Simulation summary

K2NiF4-type Sr2MnO4, neutral Cu interstitial (Cu_i), calculated in a cell of 28 atoms by PBE (remark: doubtful: the moment doesn't fit the electron count, so bands are partly filled on this k-mesh) => net μ_spin per cell 0.778 μ_B, largest on-site spin moment 2.609 μ_B
W4S5Te3 (space group P3m1) by r²SCAN+rVV10 (remark: doubtful: it includes the strain energy of another functional's geometry) => formation energy -0.56 eV/atom
Ni2Cu3 (space group Immm), (001) surface, 19.0 Å film by PBE (remark: doubtful) => spin polarisation in the vicinity of the Fermi level -48.32 %
NaLaAg2Zn2 (space group Cm, #8), (010) facet, 4.7 Å thick layer by PBEsol => mean nearest-neighbour distance 2.749 Å, geometric slab thickness excluding atomic radii 2.922 Å, minimum atomic pair distance r_min 2.558 Å
WMoO6 (space group Pmc2_1, #26), 2D sheet, layer count 1 by optB86b-vdW => calculated lowest direct bandgap 2.171 eV
VMoB4 (space group Pmmm, #47), neutral B monovacancy (v_B) (site 2 of 2), 24-atom supercell, referenced to the pure elements by LDA (remark: doubtful: it includes the strain energy of another functional's geometry) => E_form -0.17 eV
Mn3Sn (space group P6_3/mmc, #194), (0001) facet, 6.4 Å thick layer by PBE => mean density of states in a window of roughly ±0.2 eV centred on E_F 1.199 states/eV per atom, spin polarisation in the vicinity of the Fermi level -11.39 %, largest on-site spin moment 2.360 μ_B
FeCo4 (space group I4/mmm), (110) surface, 3.5 Å film by PBE (remark: doubtful) => mean density of states in a window of roughly ±0.2 eV centred on E_F 1.238 states/eV per atom